Calculated properties

Hf2Pt2S3Se5, neutral Se vacancy (site 3 of 3) in a sheet, cell size N_atoms = 36 by PBEsol (remark: doubtful) -> ionization potential (IP) 5.47 eV
SrInAlTe4 [#125], (100) facet, 4.1-Å-thick slab by HSE12 -> ionization potential (IP) 6.11 eV
CdHg2Se2Te [Cmc21], (100) surface, 13.2 Å film by PBEsol -> ionization potential (IP) 5.31 eV
antifluorite rubidium monoxide [#225], (110) facet, 19.0-Å-thick slab by LDA -> ionization potential (IP) 1.93 eV
Al2GeTe [I-42d], (110) surface, 14.8 Å film by PBEsol -> ionization potential (IP) 4.82 eV
MgLa2PtO6 [P21/c], (010) surface, 11.3 Å film by EV93 -> ionization potential (IP) 4.53 eV
BaYNO [#29], (100) facet, 3.6-Å-thick slab by PBEsol -> ionization potential (IP) 2.56 eV
rock-salt strontium sulfide, (110) facet, 8.4-Å-thick slab by HSE06 -> ionization potential (IP) 4.79 eV
Pb6Se5Te [P-3m1], (10-10) surface, 11.3 Å film by r2SCAN -> ionization potential (IP) 5.01 eV
tellurium disulfide (TeS2) [#5], nanosheet, 1-layer by r2SCAN+D3(BJ) -> ionization potential (IP) 5.89 eV
FrLi2As [#59], (010) facet, 7.0-Å-thick slab by HSE06 -> ionization potential (IP) 2.99 eV
barium titanium selenide (BaTiSe3) [#156], (11-20) facet, 9.0-Å-thick slab by HSE06 -> ionization potential (IP) 4.37 eV
AuCuSeS3 [P21/m], (001) surface, 7.6 Å film by r2SCAN+rVV10 -> ionization potential (IP) 5.16 eV
ZrSe2Cl2, F incorporated on the Cl sublattice in a sheet, x_F = 25% by v2-sregTM (remark: doubtful) -> ionization potential (IP) 5.94 eV
Bi2Se2Te, nanosheet by PBEsol (remark: doubtful) -> ionization potential (IP) 5.46 eV
NaAuI3 [C2/m], (100) surface, 11.0 Å film by mBEEF -> ionization potential (IP) 6.09 eV
Ga5PAs3Sb [#44], (010) facet, 4.0-Å-thick slab by LDA -> ionization potential (IP) 4.87 eV
ScSe2, Y incorporated on the Sc sublattice in a sheet, sublattice concentration 1/12 by r2SCAN+D3(BJ) -> ionization potential (IP) 6.33 eV
MgZn2Se3 [#119], (100) facet, 10.1-Å-thick slab by HSE03 -> ionization potential (IP) 6.35 eV
InGa4As5 [#8], (010) facet, 4.1-Å-thick slab by HSE12s -> ionization potential (IP) 5.70 eV
InGa5TeSe5, neutral In-on-Ga antisite (site 1 of 5) in a sheet, cell size N_atoms = 36 by PBEsol (remark: doubtful) -> ionization potential (IP) 5.42 eV
In4GaP4As [#44], (100) facet, 8.2-Å-thick slab by TM -> ionization potential (IP) 5.10 eV
Pb4SSe2Te [#160], (11-20) facet, 4.3-Å-thick slab by PBEsol -> ionization potential (IP) 4.83 eV
strontium orthostannate (Sr2SnO4) [#64], (110) facet, 7.8-Å-thick slab by r2SCAN -> ionization potential (IP) 5.14 eV
Hf2S3Te [#6], nanosheet, 1-layer by rVV10 (remark: doubtful) -> ionization potential (IP) 5.06 eV
barium zinc oxysulfide (BaZnOS) [#29], (110) facet, 10.2-Å-thick slab by WC -> ionization potential (IP) 3.77 eV
InGaS2 [#11], (010) facet, 9.2-Å-thick slab by HISS -> ionization potential (IP) 5.30 eV
CaCo4Sn6, (001)-oriented film, ~9 Å thick, indexed on the ordered crystal's axes, outermost Sn replaced by Ge by PBEsol -> ionization potential (IP) 4.82 eV
LaOAt [#129], nanosheet, 1-layer by HSE06+D3 -> ionization potential (IP) 6.56 eV
Al2Ge2O7 [C2/c], (001) surface, 4.6 Å film by r2SCAN -> ionization potential (IP) 6.85 eV
WMoSTe3 [#11], nanosheet, 2 layers thick by LDA -> ionization potential (IP) 4.41 eV
InGa4As4Sb [Cm], (010) surface, 4.1 Å film by PBEsol -> ionization potential (IP) 5.11 eV